Relaxed structures from a DFT study of Al(CH3) adsorbed on Al/Ir-terminated IrAl(110) precovered with 9.8 Al per nm²

They can include metastable forms and reference structures, such as a clean host or a free molecule. Learned potentials proposed many of the starting structures, and made any amorphous part.

A slab (Al43CH3Ir32), relaxed in rev-vdW-DF2 with the first 32 atoms held:
79
Lattice="10.4141 0 0 -3.4714 9.8185 0 0 0 25" pbc="T T F"
Ir 0.868 1.227 6
Al 3.471 1.227 6
Ir 6.075 1.227 6
Al 8.678 1.227 6
Al 0 3.682 6
Ir 2.603 3.682 6
Al 5.207 3.682 6
Ir 7.81 3.682 6
Ir -0.868 6.136 6
Al 1.736 6.136 6
Ir 4.339 6.136 6
Al 6.943 6.136 6
Al -1.736 8.591 6
Ir 0.868 8.591 6
Al 3.471 8.591 6
Ir 6.075 8.591 6
Al 0 0 8.126
Ir 2.603 0 8.126
Al 5.207 0 8.126
Ir 7.81 0 8.126
Ir -0.868 2.455 8.126
Al 1.736 2.455 8.126
Ir 4.339 2.455 8.126
Al 6.943 2.455 8.126
Al -1.736 4.909 8.126
Ir 0.868 4.909 8.126
Al 3.471 4.909 8.126
Ir 6.075 4.909 8.126
Ir -2.603 7.364 8.126
Al 0 7.364 8.126
Ir 2.603 7.364 8.126
Al 5.207 7.364 8.126
Al 3.462 1.227 10.234
Ir 6.088 1.23 10.227
Ir 2.591 3.675 10.216
Al 5.218 3.7 10.228
Al 1.718 6.125 10.238
Ir 4.34 6.143 10.217
Ir 0.841 8.602 10.229
Al 3.486 8.612 10.243
Ir 0.877 1.222 10.27
Al 8.689 1.227 10.293
Al 0.001 3.667 10.291
Ir 7.826 3.684 10.26
Ir -0.892 6.145 10.266
Al 6.946 6.132 10.279
Al -1.735 8.581 10.295
Ir 6.096 8.581 10.271
Ir 4.327 2.473 12.307
Al 3.483 4.881 12.346
Ir 2.582 7.398 12.313
Al 1.766 9.799 12.347
Al 6.926 2.436 12.368
Al -1.651 4.888 12.411
Ir 6.038 4.919 12.402
Ir 0.929 4.955 12.384
Al 5.15 7.326 12.367
Al 0.001 7.355 12.417
Al -3.422 9.811 12.36
Ir 2.657 0.027 12.492
Ir 7.806 0.008 12.468
Ir 9.516 2.41 12.486
Al 1.706 2.503 12.475
Ir 7.78 7.325 12.579
Al 3.841 1.2 14.417
Al 1.98 5.98 14.383
Al 5.398 3.42 14.47
Al 3.465 8.316 14.505
Al -1.622 8.716 14.528
Al 9.292 0.831 14.641
Al 7.346 5.656 14.633
Al 8.332 3.229 14.715
Al 6.201 8.043 14.794
Al 6.603 1.053 14.94
Al 4.659 5.866 15.022
H 0.198 8.067 16.209
C -0.879 8.295 16.315
H -1.371 7.427 16.782
H -0.967 9.148 17.006

A slab (Al43CH3Ir32), relaxed in rev-vdW-DF2 with the first 32 atoms held:
79
Lattice="10.4141 0 0 -3.4714 9.8185 0 0 0 25" pbc="T T F"
Ir 0.868 1.227 6
Al 3.471 1.227 6
Ir 6.075 1.227 6
Al 8.678 1.227 6
Al 0 3.682 6
Ir 2.603 3.682 6
Al 5.207 3.682 6
Ir 7.81 3.682 6
Ir -0.868 6.136 6
Al 1.736 6.136 6
Ir 4.339 6.136 6
Al 6.943 6.136 6
Al -1.736 8.591 6
Ir 0.868 8.591 6
Al 3.471 8.591 6
Ir 6.075 8.591 6
Al 0 0 8.126
Ir 2.603 0 8.126
Al 5.207 0 8.126
Ir 7.81 0 8.126
Ir -0.868 2.455 8.126
Al 1.736 2.455 8.126
Ir 4.339 2.455 8.126
Al 6.943 2.455 8.126
Al -1.736 4.909 8.126
Ir 0.868 4.909 8.126
Al 3.471 4.909 8.126
Ir 6.075 4.909 8.126
Ir -2.603 7.364 8.126
Al 0 7.364 8.126
Ir 2.603 7.364 8.126
Al 5.207 7.364 8.126
Al 3.454 1.216 10.238
Ir 6.075 1.234 10.217
Ir 2.576 3.693 10.229
Al 5.222 3.703 10.243
Al 1.726 6.136 10.234
Ir 4.353 6.139 10.227
Ir 0.855 8.584 10.216
Al 3.482 8.609 10.228
Ir 0.844 1.235 10.266
Al 8.681 1.223 10.279
Al 0 3.671 10.295
Ir 7.832 3.671 10.271
Ir -0.858 6.131 10.271
Al 6.953 6.136 10.293
Al -1.735 8.576 10.291
Ir 6.09 8.594 10.26
Ir 4.318 2.489 12.314
Al 3.502 4.89 12.347
Ir 2.591 7.382 12.307
Al 1.747 9.79 12.346
Ir 2.665 0.046 12.384
Ir 7.773 0.01 12.402
Al 1.737 2.446 12.417
Al 6.886 2.417 12.367
Al -1.686 4.902 12.361
Al 5.189 7.345 12.368
Al -3.387 9.797 12.411
Ir 0.922 4.936 12.492
Ir 6.07 4.917 12.467
Ir 7.78 7.319 12.486
Al -0.029 7.412 12.475
Ir 9.516 2.415 12.579
Al 3.716 1.071 14.382
Al 2.106 6.109 14.417
Al 5.202 3.408 14.504
Al 0.112 3.807 14.528
Al 3.662 8.329 14.471
Al 9.082 0.747 14.634
Al 7.554 5.739 14.64
Al 6.596 8.138 14.715
Al 7.936 3.133 14.797
Al 4.866 5.962 14.941
Al 6.394 0.957 15.022
H 1.932 3.185 16.222
C 0.851 3.395 16.319
H 0.369 2.519 16.781
H 0.743 4.245 17.011

A slab (Al43CH3Ir32), relaxed in rev-vdW-DF2 with the first 32 atoms held:
79
Lattice="10.4141 0 0 -3.4714 9.8185 0 0 0 25" pbc="T T F"
Ir 0.868 1.227 6
Al 3.471 1.227 6
Ir 6.075 1.227 6
Al 8.678 1.227 6
Al 0 3.682 6
Ir 2.603 3.682 6
Al 5.207 3.682 6
Ir 7.81 3.682 6
Ir -0.868 6.136 6
Al 1.736 6.136 6
Ir 4.339 6.136 6
Al 6.943 6.136 6
Al -1.736 8.591 6
Ir 0.868 8.591 6
Al 3.471 8.591 6
Ir 6.075 8.591 6
Al 0 0 8.126
Ir 2.603 0 8.126
Al 5.207 0 8.126
Ir 7.81 0 8.126
Ir -0.868 2.455 8.126
Al 1.736 2.455 8.126
Ir 4.339 2.455 8.126
Al 6.943 2.455 8.126
Al -1.736 4.909 8.126
Ir 0.868 4.909 8.126
Al 3.471 4.909 8.126
Ir 6.075 4.909 8.126
Ir -2.603 7.364 8.126
Al 0 7.364 8.126
Ir 2.603 7.364 8.126
Al 5.207 7.364 8.126
Ir 0.856 1.228 10.249
Al 3.466 1.217 10.24
Ir 6.074 1.235 10.228
Ir 2.588 3.688 10.228
Al 5.216 3.709 10.237
Ir 4.331 6.149 10.24
Ir 0.869 8.574 10.227
Al 3.473 8.603 10.248
Al 8.678 1.228 10.267
Al -0.004 3.666 10.285
Ir 7.815 3.687 10.262
Ir -0.858 6.126 10.267
Al 1.724 6.125 10.253
Al 6.954 6.144 10.281
Al -1.726 8.576 10.28
Ir 6.087 8.596 10.251
Ir 4.36 2.498 12.325
Ir 2.683 0.049 12.377
Ir 7.758 0.011 12.401
Al 1.763 2.432 12.394
Al 6.934 2.453 12.385
Al -1.676 4.874 12.393
Al 3.475 4.887 12.397
Ir 6.043 4.952 12.432
Ir 2.575 7.347 12.397
Al -0.033 7.394 12.45
Al 5.201 7.37 12.351
Al -3.374 9.796 12.382
Al 1.747 9.784 12.37
Ir 9.521 2.382 12.489
Ir 0.91 4.88 12.468
Ir 7.801 7.333 12.46
Al 3.666 1.15 14.392
Al 5.276 3.484 14.476
Al 1.781 6.176 14.477
Al 3.71 8.388 14.463
Al 9.165 0.801 14.611
Al 0.288 3.591 14.564
Al 7.488 5.72 14.581
Al 6.657 8.171 14.673
Al 8.151 3.19 14.935
Al 4.858 6.041 14.947
Al 6.453 1.036 15.01
H -0.038 6.562 16.242
C 1.065 6.611 16.267
H 1.358 7.63 16.572
H 1.413 5.912 17.042

A slab (Al42Ir32), relaxed in rev-vdW-DF2 with the first 32 atoms held:
74
Lattice="10.4141 0 0 -3.4714 9.8185 0 0 0 25" pbc="T T F"
Ir 0.868 1.227 6
Al 3.471 1.227 6
Ir 6.075 1.227 6
Al 8.678 1.227 6
Al 0 3.682 6
Ir 2.603 3.682 6
Al 5.207 3.682 6
Ir 7.81 3.682 6
Ir -0.868 6.136 6
Al 1.736 6.136 6
Ir 4.339 6.136 6
Al 6.943 6.136 6
Al -1.736 8.591 6
Ir 0.868 8.591 6
Al 3.471 8.591 6
Ir 6.075 8.591 6
Al 0 0 8.126
Ir 2.603 0 8.126
Al 5.207 0 8.126
Ir 7.81 0 8.126
Ir -0.868 2.455 8.126
Al 1.736 2.455 8.126
Ir 4.339 2.455 8.126
Al 6.943 2.455 8.126
Al -1.736 4.909 8.126
Ir 0.868 4.909 8.126
Al 3.471 4.909 8.126
Ir 6.075 4.909 8.126
Ir -2.603 7.364 8.126
Al 0 7.364 8.126
Ir 2.603 7.364 8.126
Al 5.207 7.364 8.126
Al 3.452 1.217 10.248
Ir 6.074 1.24 10.223
Ir 2.592 3.672 10.216
Al 5.215 3.704 10.241
Al 1.717 6.126 10.248
Ir 4.339 6.149 10.223
Ir 0.856 8.582 10.216
Al 3.479 8.614 10.241
Ir 0.86 1.228 10.257
Al 8.685 1.23 10.289
Al 0.003 3.667 10.296
Ir 7.821 3.686 10.259
Ir -0.875 6.138 10.257
Al 6.95 6.139 10.289
Al -1.733 8.576 10.296
Ir 6.085 8.595 10.259
Ir 4.326 2.482 12.335
Al 3.481 4.878 12.327
Ir 2.59 7.391 12.335
Al 1.746 9.787 12.328
Ir 2.669 0.049 12.392
Ir 7.762 0.026 12.434
Al 6.915 2.45 12.365
Al -1.642 4.885 12.388
Ir 6.026 4.935 12.433
Ir 0.933 4.959 12.393
Al 5.179 7.359 12.366
Al -3.378 9.794 12.388
Ir 9.51 2.395 12.477
Al 1.698 2.487 12.492
Ir 7.774 7.305 12.478
Al -0.038 7.397 12.493
Al 3.748 1.086 14.374
Al 2.011 5.996 14.374
Al 5.363 3.441 14.468
Al 3.629 8.351 14.468
Al 9.218 0.763 14.619
Al 7.478 5.67 14.617
Al 8.372 3.22 14.691
Al 6.638 8.128 14.691
Al 6.554 1.079 14.969
Al 4.817 5.988 14.971
